{"formula": "GdAg15Hg8CdGe7Te16Se16", "sg": "P1", "xc": "HSE06 hybrid DFT", "theoretical Eg [eV]": 0.7}
{"formula": "Al₂InAs₃", "sg": "#9", "xc": "G₀W₀@r2SCAN, before the exciton", "theoretical G0W0 band gap without excitonic effects [eV]": 2.25}
{"formula": "Cr₁₁Ga₂S₁₆", "sg": "#12", "xc": "r2SCAN meta-GGA", "theoretical density [g/cm^3]": 3.91, "decomposition energy ΔEd (compound minus competing phases) [meV per atom]": 49, "E_coh per atom [eV per atom]": 4.08, "DOS at EF [per eV per atom]": 0.26}
{"formula": "SnYbCl₄", "sg": "#10", "xc": "r2SCAN meta-GGA", "magnetic moment [Bohr magnetons per atom]": 0.0}